Q: What does DFT (PBEsol) give for the step along [011] on the Al-ended (100) surface of NiAl in Pm-3m (unreconstructed, one layer high, from the vicinal (6 -1 1) surface with terraces 12.2 Å wide, lowest-energy edge termination in PBEsol at midway chemical potentials, whose least coordinated atom is Al with 7 neighbours, with 1 fewer Al atom per period than the crystal and its terraces would have, mean over the Al atoms with 9 neighbours within 2.98 Å)?
A: The outward relaxation perpendicular to the vicinal surface relative to the bulk-terminated position is -0.05 angstrom and the average relative bond-length change Δd/d_bulk is -1.0 %.

Q: What does DFT (PBEsol) give for the step along [011] on the Al-ended (100) surface of RuAl in Pm-3m (unreconstructed, one layer high, from the vicinal (6 -1 1) surface with terraces 12.6 Å wide, second lowest-energy edge termination in PBEsol at midway chemical potentials, whose least coordinated atom is Al with 4 neighbours, with 1 more Al atom per period than the crystal and its terraces would have, for the Al atom with 13 neighbours within 3.09 Å)?
A: The outward relaxation perpendicular to the vicinal surface relative to the bulk-terminated position is -0.05 angstrom and the average relative bond-length change Δd/d_bulk is -0.8 %.

Q: What does DFT (PBEsol) give for the step along [1-12] on the (110) surface of copper in Fm-3m (unreconstructed monolayer-high step modeled by a (7 5 -1) vicinal slab with 6.2 Å terraces, site-averaged over Cu having 11 neighbors within a radius of 3.03 Å)?
A: The outward relaxation perpendicular to the vicinal surface relative to the bulk-terminated position is 0.06 angstrom, the average relative bond-length change Δd/d_bulk is -0.3 % and the centroid of the occupied d-projected DOS with respect to E_F is -2.82 eV.